DFT results

Crystal & System & Functional & Remark & ¹⁷O QCC (C_Q) [MHz] \\
\hline
melt-quenched amorphous InGaZnO4 (quench rate 270 K/ps) & O atom (bonded to 1 In, 2 Ga and 1 Zn; 2.96 Å from the defect) at interstitial H (charge -1; as H on metal; nearest metals Zn at 1.7 Å, In at 1.9 Å, Zn at 2.6 Å, Ga at 2.8 Å and Ga at 3.0 Å) & LAK on r2SCAN geometries & such values missed their lab check; a learned potential made the glass; usually not the lowest form at this charge & 2.40 \\